Simulation summary

* bare Ru(0001), reaction Ru(EtCp)(NC4H4) → Ru(EtCp)* + NC4H4* (Ru(EtCp)(NC4H4) = (ethylcyclopentadienyl)(pyrrolyl)ruthenium) at a full inhibitor layer of acetylacetone (enol) (bound by Hacac → C5H7O2* + ½ H2; 2.5 per nm²), less one molecule per cell,, 1.57 nm² cell, gas at 10 Pa: transition-state theory on rev-vdW-DF2//r²SCAN+rVV10 (remark: not checked against measurements; the inhibitors move aside, over an unknown barrier; the product can fall back, so it assumes a further step that takes 1 s; with estimated vibrations) log10(r$_{net}$ / s⁻¹) per site at 150 °C, competing reactions neglected 1.3, log10(r$_{net}$ / s⁻¹) per site at 250 °C, competing reactions neglected -1.3, log10(r$_{net}$ / s⁻¹) per site at 350 °C, competing reactions neglected -3.2
* amorphous SiO$_2$ with 4.1 OH/nm², reaction MoF6 → MoF5* + F* at a full inhibitor layer of trimethoxy(propyl)silane (bound by Si(nPr)(OMe)3 + H* → SiC5H13O2* + CH4O; 2.8 per nm²), less one molecule per cell,, 1.45 nm² cell, gas at 10 Pa: transition-state theory on rev-vdW-DF2//r²SCAN+rVV10 (remark: not checked against measurements; a product has no bond to the surface, and might desorb; an unconfirmed saddle; one patch of a glass that a learned potential made; the product can fall back, so it assumes a further step that takes 1 s; the slab has a lower form; with estimated vibrations) log10(r$_{net}$ / s⁻¹) per site at 250 °C, competing reactions neglected -4.7, log10(r$_{net}$ / s⁻¹) per site at 400 °C, competing reactions neglected -4.9, log10(r$_{net}$ / s⁻¹) per site at 550 °C, competing reactions neglected -6.4
* a-Si$_3$N$_4$ surface bearing 4.3 NH$_2$ groups and 4.3 NH groups per nm², reaction [C2H3O2]* + Mo(MeCp)(CO)2(NO) → [C2H3O2]Mo(MeCp)(CO)(NO)* + CO (Mo(MeCp)(CO)2(NO) = dicarbonyl(methylcyclopentadienyl)(nitrosyl)molybdenum) at a full inhibitor layer of acetic acid (bound by AcOH + NH2* → C2H3O2* + NH3; 4.3 per nm²), less one molecule per cell,, 1.16 nm² cell, gas at 10 Pa: transition-state theory on HSE06-D3(BJ)//r²SCAN+rVV10 (remark: not checked against measurements; its edge-sharing tetrahedra may be unusually reactive; one patch of a glass that a learned potential made; the slab has a lower form; with estimated vibrations) log10(r$_{net}$ / s⁻¹) per site at 150 °C, competing reactions neglected -12.4, log10(r$_{net}$ / s⁻¹) per site at 250 °C, competing reactions neglected -10.2, log10(r$_{net}$ / s⁻¹) per site at 350 °C, competing reactions neglected -8.7